Calculated properties

formula; space group; case; functional; remark; result
AlMo₂; No. 225; -; PBE; -; "mass per unit volume 6.846 g/cm3; nearest-neighbor distance averaged over all atoms 2.583 Å; length of lattice vector a 5.966 Å; average distance from the Al site to its 8 nearest neighbors 2.583 Å"
AlAuAg₂; No. 156; external pressure of 2.5 GPa; LDA; -; "density of states within about 0.2 eV of the Fermi energy 0.199 states/eV per atom; average Fermi velocity 10.66 10⁵ m/s"
ordered In₀.₆₂₅Ga₀.₃₇₅Se₀.₆₂₅S₀.₃₇₅; No. 6; +1% biaxial strain parallel to (001); PBE+D3; doubtful: the gap is so narrow that the bands may be inverted; electron effective mass 0.07 m0
Y₂GeTiO₆; No. 155; -; PBEsol+U; -; hole effective mass (harmonic mean over directions) 2.305 m0